C49-TiSi2(021) slab (bulk axes a < c < b) with a layer of F adatoms on its Si-terminated surface, 1.36 nm² of surface per periodic cell | RPBE//rev-vdW-DF2 (remark: not checked against measurements) | mean formation energy per adsorbate (0.7 per nm², against F2(g)): -3.71 eV | mean formation energy per adsorbate (2.2 per nm², against F2(g)): -3.69 eV | mean formation energy per adsorbate (3.7 per nm², against F2(g)): -3.71 eV
an adlayer of acac on Mo(110), 1.12 nm² cell, acac: acetylacetonate | optB88-vdW//rev-vdW-DF2 (remark: not checked against measurements) | mean formation energy per adsorbate (0.9 per nm², against CH4(g), H2O(g) and H2(g)): 2.09 eV | mean formation energy per adsorbate (1.8 per nm², against CH4(g), H2O(g) and H2(g)): 1.94 eV | mean formation energy per adsorbate (2.7 per nm², against CH4(g), H2O(g) and H2(g)): 2.33 eV | mean formation energy per adsorbate (3.6 per nm², against CH4(g), H2O(g) and H2(g)): 2.72 eV
OH adsorbed on Si-terminated tetragonal MoSi2(112), 1.24 nm² of surface per periodic cell | r²SCAN+rVV10//rev-vdW-DF2 (remark: not checked against measurements; the surface itself rearranges) | mean formation energy per adsorbate (6.5 per nm², against H2O(g) and H2(g)): -1.30 eV | mean formation energy per adsorbate (9.7 per nm², against H2O(g) and H2(g)): -1.19 eV | mean formation energy per adsorbate (11.3 per nm², against H2O(g) and H2(g)): -1.14 eV | mean formation energy per adsorbate (12.9 per nm², against H2O(g) and H2(g)): -1.12 eV